First-principles data

[DFT-r2SCAN] CdBe3Se4 (space group P21), (20-1) surface: surface energy = 0.43 J/m2
[DFT-r2SCAN] Pu2C3-type Y2C3, (110) facet: surface energy = 1.10 J/m2
[DFT-PBEsol] LaHf2NbN4 (space group R-3m): mean surface energy of the equilibrium shape = 1.37 J/m², share of the equilibrium shape on its main form of face = 89 %, flatness of the equilibrium shape = 1.01, elongation of the equilibrium shape = 1, sphericity of the equilibrium shape = 0.83, formation energy of a 5 nm particle = -1.470 eV per atom
[DFT-r2SCAN] KGaSe2 (space group C2/c): formation energy = -1.14 eV/atom
[r2SCAN+rVV10] K2Nd18Te21 (space group C2/m): shear modulus = 18 GPa, Young's modulus = 48 GPa
[r2SCAN+rVV10] NaBeP (space group P63/mmc): magnetic moment = 0.00 μB/atom
[r2SCAN+U+rVV10] Sr4CuO2(O2)3 (space group Cc), (11-1) facet: surface energy = 0.81 J/m2
[r2SCANh] TlGa25SbAs25 (space group P1): calculated band gap = 1.31 eV
[DFT-HSE06] KCuSe (space group P63/mmc): formation energy = -0.84 eV/atom
[r2SCAN+rVV10] AgPa3O8 (space group P-3m1): density = 9.55 g/cm³, cohesive energy = 7.24 eV/atom
[r2SCAN+rVV10] Mg2SnSe2I2 (space group R-3m): bulk modulus = 29 GPa
[DFT-r2SCAN] Ni12Pt12Si22BAs (space group P1): volume = 13.5 Å³/atom
[r2SCANh] alpha-PbO2-type MnF2: largest atomic moment = 4.23 μB, magnetisation = 0.00 T, lead of parallel spins over the best other order = -24 meV per magnetic atom [lab value: MnF2 (rutile, P42/mnm): ordered moment = 5 μB (for Mn)]
[DFT-r2SCAN] Mg2HfTi2CN4 (space group Immm): bulk modulus = 213 GPa
[DFT-r2SCAN] BaSrTaNbO7 (space group Cm): magnetic moment = 0.00 μB/atom
[DFT-HSE06] chalcopyrite MgSnSb2: calculated band gap = 1.03 eV